Calculations on ZnMgCdSSe2 (Cc) (+1.5% [010] uniaxial strain, lateral dimensions fixed) with DD-r2SCANH yield a calculated band gap Eg of 3.2 eV.
With HSE06, we obtain for Ti3AsN2 (P63/mmc) a density of states within about 0.4 eV of the Fermi energy of 0.426 states/eV per atom.
Calculations on Al2Cu2NiRhZr2 (P-4m2) with LDA yield a formation energy of -0.6 eV per atom.
Calculations on ZnCaOSe (P63mc) with r²SCAN yield a frequency of the lowest Γ-point optical mode (negative values denote imaginary frequencies) of 56.04 cm-1.
Calculations on Cd3Zn3S2Te4 (P3m1) with PET-OMAD-S (machine-learned potential) yield a frequency of the lowest Γ-point optical mode (negative values denote imaginary frequencies) of 22.01 cm-1.
With r2SCAN+rVV10, we obtain for VSTe (P-6m2) a density of states within about 0.2 eV of the Fermi energy of 0.341 states/eV per atom, a DOS spin polarization near EF of -8.71 % and a max. atomic spin moment ms of 1.270 Bohr magnetons.
Calculations on Sn4Pt3 (C2/m) with r²SCAN yield a volumetric mass density of 12.04 g/cm³, a mean nearest-neighbor separation of 2.692 angstrom, an a of 12.70 angstrom, a b-axis length of 4.217 angstrom, a length of lattice vector c of 5.652 angstrom and a lattice angle β of the conventional cell of 105.0 deg.
With PBEsol+DMFT, we obtain for Au2MoZr3 (P4/mmm) a maximum dynamically screened moment of a d shell in the paramagnetic state of 0.126 Bohr magnetons, a largest instantaneous d-shell magnetic moment of 1.724 Bohr magnetons and a QP mass enhancement of 1.031.